CoNi3 in I4/mmm / DFT-PBEsol / bulk modulus B: 232 GPa
Hg2Zn2Se3Te in C2 / Stillinger-Weber (force field) / bulk modulus B: 59 GPa
PtPdAgGa in P4mm / PET-OMAD-S (machine-learned potential) / bulk modulus B: 161 GPa
RuS2 in P63/mmc / r2SCAN+D3(BJ) / bulk modulus B: 59 GPa
Ag2SnGeTe4 in Fmm2 / DFT-PBEsol / bulk modulus B: 35 GPa
Ru3RhNiAl5 in P4mm / DFT-r2SCAN / bulk modulus B: 208 GPa
CsAgO in I4/mmm, using the CsAuO cell parameters / DFT-HSE06 / bulk modulus B: 23 GPa
Nb2Mn in P-3m1 / PET-OMat-S (machine-learned potential) / bulk modulus B: 188 GPa